Computed values

We ran PBE+D3 on InGa$_{2}$Al$_{2}$As$_{2}$P$_{3}$ (Cm) (remark: doubtful: it includes the strain energy of another functional's geometry) and found that its energy of mixing from InGa2Al2As5 and InGa2Al2P5 in the Cm structure is 2.240 meV/atom.